Simulation summary

We ran DFT-r2SCAN on HfMoN [P3m1] and found that its elastic constant C13 is 150.1 GPa, its elastic constant C33 is 446.6 GPa, its elastic constant C44 is 103.8 GPa, its intraband plasma frequency ω_p (isotropic average) is 4.601 eV, its ab-plane unscreened plasma frequency is 4.482 eV and its c-axis unscreened plasma energy is 4.829 eV.
When L12 Pd₃Pb is calculated with DFT-PBEsol, the bulk modulus is 160 GPa.
When B1 lanthanum monotelluride is calculated with DFT-PBEsol, the bulk modulus is 62 GPa. In experiments on LaTe (Fm-3m), the bulk modulus is 60.6 GPa.
When ordered Ga₀.₅Al₀.₅N [P4/mmm] is calculated with DFT-r2SCAN, the cell volume per atom is 8.8 Å^3/atom.